| crystal | symmetry | method | mean atomic volume [A^3/atom] |
|---|---|---|---|
| LiMgBN2 | I-4m2 | r2SCAN meta-GGA | 13 |